DFT results

Q: What does r2SCAN meta-GGA give for orthorhombic Er₂Ru₃Si₅ [Ibam, orthorhombic] (remark: 4f levels left out)?
A: The theoretical band gap is 0.00 eV.

Q: What does r2SCAN meta-GGA give for orthorhombic Ti₄CN₃ [Cmmm, orthorhombic]?
A: The G-modulus is 207 GPa and the Young modulus is 500 GPa.

Task: estimate the G₀W₀@r2SCAN result for tetragonal Fe₅AlSi₄ [P4/mmm, tetragonal].
Answer: hot-electron lifetime at 2 eV (G0W0) 8.5 fs, inelastic mean free path of electrons at 2 eV from one-shot GW 4.2 nm, inelastic mean free path of electrons at 5 eV from one-shot GW 1.8 nm, G0W0 hole lifetime at 2 eV 5.9 fs and G0W0 hole inelastic mean free path at 2 eV 0.9 nm

Task: estimate the r2SCAN meta-GGA result for tetragonal KPt₂Ge₂ [I4/mmm, tetragonal].
Answer: ρ_calc 8.46 g cm⁻³, decomposition energy (negative if stable) 54 meV/atom, energy of cohesion 4.47 eV/atom and electronic DOS g(E_F) 0.59 per eV per atom

Q: What does PBEsol+DMFT at 600 K with no U on the anions give for La2FeGaO6 [P21/c]?
A: The photon energy at which an insulator's DMFT absorption coefficient reaches 5 μm⁻¹ is 4.0 eV, the DMFT absorption coefficient at 633 nm is 0.0 per μm, the reflectance at a wavelength of 633 nm from dynamical mean-field theory is 15 %, the energy gap of the paramagnetic state in the DFT+DMFT calculation of optical properties is 2.9 eV and the DMFT-calculated solar absorptivity at a film thickness of 200 nm is 1.5 %.

Q: What does r2SCAN meta-GGA give for tetragonal Ag₂CdGeSe₄ [I4̄, tetragonal]?
A: The ρ_calc is 5.62 g cm⁻³, the decomposition energy (negative if stable) is -1 meV/atom and the energy of cohesion is 2.98 eV/atom.

Task: estimate the r2SCAN meta-GGA result for WMo2O6 [P42/mnm] (remark: without scattering by electrons or spins).
Answer: r2SCAN phonon thermal conductivity in the a direction at 300 K from Boltzmann transport theory 6.63 W/(m·K), BTE-calculated b-direction phonon thermal conductivity κ_ph at 300 K in r2SCAN 6.63 W/(m·K), c-axis lattice thermal conductivity at 300 K from the Boltzmann transport equation with r2SCAN 4.19 W/(m·K), isotope-pure κ_ph at T = 300 K, averaged over directions (BTE, r2SCAN) 5.86 W/(m·K) and r2SCAN-BTE phonon thermal conductivity at 300 K, maximised over all directions 6.63 W/(m·K)

Task: estimate the r2SCAN0 result for tetragonal Ba₂HfO₄ [I4/mmm, tetragonal] (remark: without LO-TO splitting).
Answer: highest phonon wavenumber at q = 0 (without LO–TO splitting) 563 cm^-1

Q: What does r2SCAN+DMFT at 600 K with a fixed double counting give for hexagonal Fe₃GaSi₂ [P6/mmm, hexagonal]?
A: The light transmittance τ_v (metal film, thickness 10 nm, DMFT) is 33 %, the paramagnetic gap from the DMFT optics calculation is 0.0 eV, the DMFT optical spectral weight below 0.5 eV relative to band theory is 71 %, the DMFT absorption coefficient at 5000 nm is 33.5 per μm, the reflectance at a wavelength of 5000 nm from dynamical mean-field theory is 85 % and the flat-surface solar absorptivity calculated by DMFT is 46.1 %.

Task: estimate the HSE06, on the structure from r2SCAN+U, of the electrons alone, at long wavelengths result for orthorhombic Ca₃FeGe₂O₈ [Pmc2₁, orthorhombic].
Answer: optical birefringence 0.054 and index of refraction (n) 1.761

Q: What does r2SCAN+rVV10, for the best-conducting or the mean polarisation give for tetradymite-type Hf₂PTe₂ [R3̄m, rhombohedral] (remark: above a zero of ε1 at 1.51 eV that is too damped to count)?
A: The first plasmon energy E_p (best-conducting or mean polarisation) is 18.58 eV.

Task: estimate the r2SCAN+rVV10 result for Sc2(CN2)3 [R-3c].
Answer: ρ_calc 2.38 g cm⁻³, decomposition energy (negative if stable) -56 meV/atom and energy of cohesion 6.38 eV/atom

Q: What does r2SCAN meta-GGA give for the monoclinic Co₁₉Si₈B₄(110) surface [C2, monoclinic]?
A: The surface energy γ is 2.40 J/m^2.

Task: estimate the r2SCAN meta-GGA result for orthorhombic Ca₂ZnSi [Amm2, orthorhombic].
Answer: V/N 25.2 Å³ per atom

Task: estimate the r2SCAN meta-GGA result for monoclinic SrAu₉Zn₃ [C2/m, monoclinic].
Answer: ρ_calc 14.46 g cm⁻³, decomposition energy (negative if stable) -4 meV/atom, energy of cohesion 3.16 eV/atom and electronic DOS g(E_F) 0.29 per eV per atom

Task: estimate the r2SCAN meta-GGA result for triclinic AgZn₃GaS₅ [P1, triclinic].
Answer: E_f -0.83 eV/atom

Task: estimate the r2SCAN meta-GGA result for tetragonal Th₂N₂Te [I4/mmm, tetragonal].
Answer: r2SCAN-BTE phonon thermal conductivity at 300 K, maximised over all directions 14.46 W/(m·K)

Experimentally, FeO2H (lepidocrocite (γ), Cmcm) has a mean surface energy of 0.62 J/m² (surface enthalpy, unhydrated surface).
Task: estimate the r2SCAN+U result for the gamma-FeO₂H(130) surface [Cmcm, orthorhombic] (remark: perhaps lowered by a distortion).
Answer: surface energy γ 0.61 J/m^2

Task: estimate the the Bethe-Salpeter equation for an X-ray absorption spectrum (on r2SCAN's bands) result for wurtzite-derived Mg2SbN3 [Cmc21] (remark: at one of N's 2 sites).
Answer: BSE absorption cross-section at the first N K-edge peak 1.73 Mb

Q: What does r2SCAN meta-GGA give for tetragonal NiCd [P4/mmm, tetragonal]?
A: The bulk modulus B_0 is 131 GPa.

Q: What does r2SCAN+rVV10 give for tetragonal Ce₂ZnAs₄ [P4̄m2, tetragonal]?
A: The ρ_calc is 6.81 g cm⁻³, the decomposition energy (negative if stable) is 5 meV/atom, the energy of cohesion is 4.29 eV/atom and the electronic DOS g(E_F) is 0.71 per eV per atom.

As measured, Ta2C (P-3m1) has a formation enthalpy of -203 kJ/mol (298 K).
Task: estimate the r2SCAN meta-GGA result for alpha-Ta₂C.
Answer: E_f -0.69 eV/atom

Task: estimate the r2SCAN meta-GGA result for tetragonal Ta₃B₂ [P4/mbm, tetragonal].
Answer: intermediate principal plasma energy normalized to the largest 0.78, solar absorptance of a flat surface 44 %, visible light transmittance of a film 10 nm thick 21 %, −ε_1/ε_2 at 555 nm 0.00, reflectance at 555 nm 52 % and polarization-dependent reflectance difference (555 nm) 6 points

Task: estimate the r2SCAN meta-GGA result for tetragonal La₂ZnBi₄ [P4̄m2, tetragonal].
Answer: magnetic moment 0.00 Bohr magnetons per atom

Q: What does r2SCAN+rVV10 give for orthorhombic BaMg₂Se₃ [Immm, orthorhombic]?
A: The static dielectric constant κ is 14.9.

Task: estimate the DFT-LDA result for BaRhSn [P21/c].
Answer: reflectance at a wavelength of 58.4 nm from time-dependent density functional theory 7 %, reflectance at a wavelength of 30.4 nm from time-dependent density functional theory 0.44 %, 1/α at 58.4 nm (TDDFT) 9.0 nm and 1/α at 30.4 nm (TDDFT) 25.7 nm

Task: estimate the HSE06 hybrid DFT result for trigonal Na₄Hf₅O₁₂ [P3̄m1, trigonal].
Answer: theoretical band gap 3.94 eV

Task: estimate the perturbation theory (r2SCAN) result for pyrite-type CdS₂ (temperature: 900, bands: hse06, carriers: electrons, doping: 19).
Answer: high-frequency dielectric constant ε_∞ used in the AMSET calculation 6.6

Q: What does r2SCAN meta-GGA give for tetragonal Zr₄Tc [I4/m, tetragonal]?
A: The G-modulus is 48 GPa and the Young modulus is 126 GPa.

Q: What does r2SCAN meta-GGA give for trigonal Li₃Nb₆O₁₁ [P3̄m1, trigonal]?
A: The E_f is -2.51 eV/atom.

Task: estimate the Ziman's formula (on r2SCAN's electron-phonon coupling, with PBEsol's spin-orbit correction) result for tetragonal HfCuCd₂ [I4/mmm, tetragonal].
Answer: temperature coefficient of resistivity (TCR) due to electron-phonon scattering at 300 K 0.346 % per K

Q: What does r2SCAN meta-GGA give for Ba3As2P [P-62m]?
A: The r2SCAN phonon thermal conductivity in the a direction at 300 K from Boltzmann transport theory is 2.41 W/(m·K), the BTE-calculated b-direction phonon thermal conductivity κ_ph at 300 K in r2SCAN is 2.41 W/(m·K), the c-axis lattice thermal conductivity at 300 K from the Boltzmann transport equation with r2SCAN is 2.42 W/(m·K), the phonon mean free path at 50% cumulative lattice thermal conductivity at 300 K (BTE, r2SCAN) is 26.8 nm, the isotope-pure κ_ph at T = 300 K, averaged over directions (BTE, r2SCAN) is 2.42 W/(m·K) and the 4ph scattering rate Γ_4ph normalised by the total rate for heat-carrying modes at 300 K (BTE with r2SCAN force constants) is 5.6 %.